First-principles data

Crystal & Space group & System & Theory & Remark & Result \\
\hline
ruthenium monosilicide & Pm-3m, #221 & Cr$_{\mathrm{i}}$ diffusion & PBEsol on r2SCAN geometries & not checked against measurements; too small to resolve in some methods & E$_{m}$ (3D) 0.01 eV; interstitial migration energy E$_{m}$ along a path that never takes a substitutional site 0.01 eV \\
diffusion of the pair of substitutional P and a vacancy on Al sites in bulk CsCl-type IrAl & - & - & DFT-r2SCAN & not checked against measurements & E$_{m}$ 2.63 eV \\